First-principles data

CaCuBi (F-43m)
functional: LDA (VWN)
remark: doubtful: it includes the strain energy of another functional's geometry
relative energy vs. the P63/mmc polymorph: -20.84 meV/atom

tetragonal CaHgGe (P4/nmm)
functional: HSE
remark: doubtful: it includes the strain energy of another functional's geometry
relative energy vs. the P63/mmc polymorph: 78.60 meV/atom

TiNi3 (I4/mmm)
functional: TPSS
remark: doubtful: it includes the strain energy of another functional's geometry
relative energy vs. the P63/mmc polymorph: 62.16 meV/atom

gamma-InSe
functional: r2SCAN+SOC
remark: doubtful: it includes the strain energy of another functional's geometry
relative energy vs. the P63/mmc polymorph: 0.28 meV/atom

monoclinic Co2Sn3 (C2/m)
functional: LDA
remark: doubtful: it includes the strain energy of another functional's geometry
relative energy vs. the P63/mmc polymorph: 93.03 meV/atom

cubic LiO (Fm-3m)
functional: LDA (VWN)
remark: doubtful: it includes the strain energy of another functional's geometry
relative energy vs. the P63/mmc polymorph: 525.0 meV/atom

rhombohedral Y2TeS (R3m)
functional: AM05
remark: doubtful: it includes the strain energy of another functional's geometry
relative energy vs. the P63/mmc polymorph: 15.83 meV/atom

rhombohedral Pt2Sn3 (R-3c)
functional: MACE-MPA-0 (machine-learned potential)
relative energy vs. the P63/mmc polymorph: 42.21 meV/atom

PdTe (P63mc)
functional: RPA@r2SCAN
relative energy vs. the P63/mmc polymorph: 286.5 meV/atom

orthorhombic Zr2N2Te (Immm)
functional: LDA
remark: doubtful: it includes the strain energy of another functional's geometry
relative energy vs. the P63/mmc polymorph: 78.94 meV/atom

monoclinic Cu2Ag (C2/m)
functional: vdW-DF2
remark: doubtful: it includes the strain energy of another functional's geometry
relative energy vs. the P63/mmc polymorph: -92.33 meV/atom

IrSb (P63mc)
functional: RPA@r2SCAN
relative energy vs. the P63/mmc polymorph: 553.9 meV/atom

SrCl2 (P-3m1)
functional: r2SCAN+D3(BJ)
relative energy vs. the P63/mmc polymorph: -51.34 meV/atom